First-principles data

r²SCAN ΔSCF on r²SCAN+rVV10 geometries predicts that an N atom (in C4H12NSi; bonded to 2 C and Si, and to Al of the surface) of reacted SiMe3(NMe2) (split into C4H12NSi (on Al and O) and CH3 (on Al)) on bare amorphous Al2O3 (coverage 0.90 per nm²) (remark: not checked against measurements; one small patch, and a learned potential made the glass; other products may be lower) has a N 1s core-electron binding energy (CEBE) relative to that of N with 2 C and one Si as bonded neighbours in the free Me3SiNMe2 molecule of 1.43 eV, an initial-state N 1s CLS (ref.: N bonded to 2 C and Si in gas-phase DMATMS) of 2.35 eV and a relaxation contribution to the N 1s XPS chemical shift (referenced to N with 2 C and one Si as bonded neighbors in TMSDMA vapor) of -0.92 eV.

PBEsol on HSE06 geometries gives Be on Ga's site next to In on Ga's site in β-Ga2O3 (space group C2/m) (charge 0, spin 1/2, on the Ga site with 4 O at a mean 1.84 Å and the Ga site with 6 O at a mean 2.00 Å, about C1 symmetry, nucleus: Be with 4 O at 1.61 to 1.84 Å, part of the defect, 1.84 Å from the atom with the most spin) an isotropic hyperfine coupling constant for ⁹Be of 2.62 MHz, a ⁹Be dipolar HFC constant A_dip (A∥ = A_iso + 2A_dip) of -0.71 MHz, a quadrupole interaction constant eQV_zz/h for ⁹Be of 0.83 MHz and a Voronoi spin population of the atom of -0.007 electrons.

r²SCAN+rVV10 gives a surface As atom (bonded to 3 Ga, and to Zr of the adsorbate; 0.2 Å below the adsorbate-free surface's top heavy atom; one of 2 alike) beside intact adsorbed ZrCl4 on clean GaAs(110) slab (adsorption density 0.74 nm⁻²) an As–Ga bond length of 2.44 Å and a surface–adsorbate As–Zr bond length of 2.98 Å.

harmonic transition-state theory on optB88-vdW//rev-vdW-DF2 predicts that decomposition of Al(C2H5)3Br* to Al(C2H5)2Br* + C2H5* on D0₂₃-structured (I4/mmm) ZrAl3(110) with Al termination (remark: the same calculation in rev-vdW-DF2 missed its lab check on barriers) has a log10 of the forward rate coefficient in s⁻¹ at 200 °C of 9.2, a log10 of the forward rate coefficient in s⁻¹ at 300 °C of 9.8, a log10 of the forward rate coefficient in s⁻¹ at 400 °C of 10.2 and a log10 of the reverse reaction rate per site in s⁻¹ at unit coverages and 300 °C of 4.8.